Calculated properties

Pb4Mg4S7Se in Cm, +0.5% biaxial strain in the (100) plane | GGA-PBEsol | hole eff. mass (directional harmonic avg.): 0.385 m₀ | strain-induced change in total energy: 0.152 meV atom⁻¹ | mean in-plane normal stress in the tension-positive convention: 0.210 GPa
AgAl9CuIr in P4mm | LDA | formation energy: -0.2 eV per atom